Calculated properties

FeScGeSe5 in P21/m, No. 11 by r2SCAN+rVV10 => formation energy per atom -0.8 eV/atom
Ti2CuSn in I4/mmm, No. 139 by DFT (r2SCAN) => formation energy per atom -0.3 eV/atom
Th2Co3P2N2 in I4mm, No. 107 by r2SCAN+rVV10 => formation energy per atom -1.1 eV/atom
YAl3N4 in Cm by DFT (r2SCAN) => formation energy per atom -1.4 eV/atom
ZrGaSi2 in Cmcm, No. 63 by DFT (r2SCAN) => formation energy per atom -0.4 eV/atom
TiCr2Ir3 in Cmmm, No. 65 by DFT (r2SCAN) => formation energy per atom -0.5 eV/atom
ScFeGeTe in P3m1, No. 156 by DFT (r2SCAN) => formation energy per atom -0.4 eV/atom
IrCuSi2 in Pmn21, No. 31 by DFT (r2SCAN) => formation energy per atom -0.3 eV/atom
TiV2S7 in P21/m, No. 11 by r2SCAN+rVV10 => formation energy per atom -1.0 eV/atom
SrCa3Cr4O8 in P4/mmm by r2SCAN+U => formation energy per atom -2.6 eV/atom
CsRbKAuPb3Sn in Pc by DFT (r2SCAN) => formation energy per atom -0.4 eV/atom
LuCuO3 in C2/m, No. 12 by r2SCAN+U => formation energy per atom -2.2 eV/atom
Nb2SiO7 in P21 by r2SCAN+rVV10 => formation energy per atom -2.9 eV/atom
RbTiCdAs2 in I-4m2 by DFT (r2SCAN) => formation energy per atom -0.6 eV/atom
CuZr2MoN4 in P1, No. 1 by DFT (r2SCAN) => formation energy per atom -1.1 eV/atom
NbFe2Rh3 in Cmmm, No. 65 by DFT (r2SCAN) => formation energy per atom -0.4 eV/atom
InTaO in P4/nmm, No. 129 by DFT (r2SCAN) => formation energy per atom -1.1 eV/atom
Ba2Zn2Be2Mn2As2Te5 in I-4m2, No. 119 by r2SCAN+rVV10 => formation energy per atom -0.8 eV/atom
Mn2HTeBr in C2, No. 5 by r2SCAN+rVV10 => formation energy per atom -0.4 eV/atom
Si3As4 in P-43m by DFT (r2SCAN) => formation energy per atom -0.1 eV/atom
BiRuF7 in P21, No. 4 by r2SCAN+rVV10 => formation energy per atom -2.3 eV/atom
SrCuMn2O5 in P1, No. 1 by r2SCAN+U => formation energy per atom -2.0 eV/atom
CaNiN2 in Pccm, No. 49 by DFT (r2SCAN) => formation energy per atom -0.5 eV/atom
Mg7Rh4Sb7 in R3, No. 146, without spin polarization by r2SCAN+rVV10 => formation energy per atom -0.5 eV/atom
Ba4CoFeN4 in Pnma, No. 62 by DFT (r2SCAN) => formation energy per atom -0.6 eV/atom
Sc2MoN4 in P3m1, No. 156 by DFT (r2SCAN) => formation energy per atom -1.3 eV/atom
CoPd2ZrO6 in Cm, No. 8 by r2SCAN+U => formation energy per atom -1.7 eV/atom
MnGeSi2N5 in Cm, No. 8 by r2SCAN+rVV10 => formation energy per atom -0.8 eV/atom
Ca3As2 in Cmcm, No. 63 by DFT (r2SCAN) => formation energy per atom -1.3 eV/atom
Ca3Ti3Cu4 in P63/m, No. 176 by DFT (r2SCAN) => formation energy per atom 0.2 eV/atom
RhTe2 in C2/m, no spin by r2SCAN+rVV10 => formation energy per atom -0.5 eV/atom
LaIrCl in P-3m1, No. 164 by r2SCAN+rVV10 => formation energy per atom -1.7 eV/atom